crystal  symmetry  theory  volume [Å³ per atom]
W-Mo compound W5Mo3  P4/mmm  HSE06  15.7
RhSnTe (rhodium tin telluride)  P2_1/c  PET-OMat-S (machine-learned potential)  23.1